- bulk AlSb (F-43m) in which 1.56% of the aluminum sites are occupied by zinc (impurity density 2.7×10²⁰ cm⁻³), periodic doping, neutral charge state, lattice vectors held at pristine r2SCAN+rVV10 values, SOC off: LAK on r²SCAN geometries (remark: not checked against measurements) VBM energy of the doped crystal relative to the pristine VBM, after alignment at the host cores 0.063 eV, unfolded weight at the valence band edge E$_v$ 94 %, projection of the VBM state onto Zn 1.4 %, CBM energy of the doped crystal relative to the pristine CBM, after alignment at the host cores 0.025 eV, band-unfolding weight of the CBM state 99 %, fraction of the conduction band edge state on zinc 0.4 %
- 2H polytype of MoS$_2$ (P63/mmc) with tellurium replacing 6.25% of the sulfur (2.3×10²¹ dopant atoms per cm³), layered crystal in bulk form, neutral dopant superlattice, r2SCAN+rVV10 cell parameters of the undoped host, SOC excluded: TASK on r²SCAN+rVV10 geometries (remark: not checked against measurements) VBM energy of the doped crystal relative to the pristine VBM, after alignment at the host cores 0.071 eV, unfolded weight at the valence band edge E$_v$ 95 %, projection of the VBM state onto Te 1.1 %, CBM energy of the doped crystal relative to the pristine CBM, after alignment at the host cores -0.059 eV, band-unfolding weight of the CBM state 95 %, fraction of the conduction band edge state on tellurium 4.2 %
- crystalline InGaZnO$_4$ (R3m) containing 7.7×10²⁰ cm⁻³ of substitutional Sr on 6.25% of the Zn positions, non-SOC calculation, crystal with distinct Ga and Zn layers, ordered array of charge-neutral dopants, local symmetry C$_s$, undoped lattice constants from r2SCAN: TASK on r²SCAN geometries (remark: not checked against measurements) VBM energy of the doped crystal relative to the pristine VBM, after alignment at the host cores -0.034 eV, unfolded weight at the valence band edge E$_v$ 90 %, projection of the VBM state onto Sr 0.3 %, CBM energy of the doped crystal relative to the pristine CBM, after alignment at the host cores 0.049 eV, band-unfolding weight of the CBM state 97 %, fraction of the conduction band edge state on strontium 0.2 %
- O-substituted 4H-SiC (P63mc, 6.25% of C atoms replaced, dopant density 3.0×10²¹ cm⁻³), q = 0 dopants repeated periodically, hexagonal site bonded to 4 Si, r2SCAN lattice constants of the undoped host, Cₛ site symmetry, spin-orbit omitted: LAK on r²SCAN geometries (remark: not checked against measurements; the structure may be peculiar to so small a cell; another form is close in energy, and other methods may prefer it) VBM energy of the doped crystal relative to the pristine VBM, after alignment at the host cores -0.186 eV, unfolded weight at the valence band edge E$_v$ 82 %, projection of the VBM state onto O 1.0 %